ordered Mg2PtIn0.5Al0.5 in P-6m2, #187, Cd at the In position, 1 out of 4 by DFT (r2SCAN) → a 4.513 angstrom, unit-cell edge length c 8.477 angstrom, average distance from the dopant site to its 3 nearest neighbors 2.639 angstrom, volumetric strain based on volume per atom -0.099 %
SrZn3Ga9 intermetallic in C2/m, #12, Si at the Ga position (site 1 of 5), Si doping level: 5.56% by DFT-PBEsol → a 5.111 angstrom, cell parameter along the b axis 14.84 angstrom, unit-cell edge length c 6.672 angstrom, average distance from the dopant site to its 6 nearest neighbors 2.667 angstrom, volumetric strain based on volume per atom -0.703 %
gallium aluminum nitride Ga3Al4N7 in C2/m, #12, Ge at the Al position (site 2 of 2), 1 out of 16 by DFT (r2SCAN) → a 9.256 angstrom, cell parameter along the b axis 4.136 angstrom, unit-cell edge length c 6.542 angstrom, average distance from the dopant site to its 6 nearest neighbors 2.083 angstrom, volumetric strain based on volume per atom 1.284 %
ordered Ga0.5Al0.5Te0.375Se0.625 in P3m1, #156, Sb at the Se position (site 2 of 5), 1 out of 20 by r2SCAN+D3(BJ) → a 3.898 angstrom, unit-cell edge length c 32.89 angstrom, average distance from the dopant site to its 3 nearest neighbors 2.595 angstrom, volumetric strain based on volume per atom 0.298 %
scandium silicide Sc5Si6 in P2/m, #10, Mg at the Sc position (site 2 of 3), 1 out of 20 by DFT (r2SCAN) → a 3.699 angstrom, cell parameter along the b axis 3.941 angstrom, unit-cell edge length c 13.54 angstrom, average distance from the dopant site to its 7 nearest neighbors 2.814 angstrom, volumetric strain based on volume per atom 0.047 %
zirconium platinum nickel germanide Zr2PtNiGe4 in Pm, #6, Sb at the Ge position (next to 2 Ni and 1 Pt), 1 out of 16 by DFT-PBEsol → a 5.723 angstrom, cell parameter along the b axis 3.780 angstrom, unit-cell edge length c 6.403 angstrom, average distance from the dopant site to its 3 nearest neighbors 2.570 angstrom, volumetric strain based on volume per atom 1.850 %
zinc telluride ZnTe in Pmmn, #59, Ga at the Zn position (site 1 of 2), 1 out of 12 by DFT-PBEsol → a 4.293 angstrom, cell parameter along the b axis 13.37 angstrom, unit-cell edge length c 6.423 angstrom, average distance from the dopant site to its 4 nearest neighbors 2.737 angstrom, volumetric strain based on volume per atom 0.725 %
cerium iron aluminum sulfide Ce3FeAlS7 in P63, #173 by DFT-PBEsol → a 9.612 angstrom, unit-cell edge length c 6.001 angstrom